[r2SCAN] rearranged form of fluorinated wurtzite ZnO(10-10), with F, recoil ejection of Zn from the surface, 0 K, 1.34 nm² cell, Zn kicked outward along the normal, 4 Zn-F and 1 Zn-O bonds to the surface, 1.34 Å below the topmost atom: average Zn-F bond length to the surface before the kick = 2.04 Å, pre-kick Zn-O surface-attachment bond length = 1.98 Å, net Bader charge of the kicked zinc atom prior to recoil = 1.44 e, pre-recoil average Bader net charge of the fluorine atoms bonded to it = -0.76 e, pre-recoil average Bader net charge of the oxygen atoms bonded to it = -1.24 e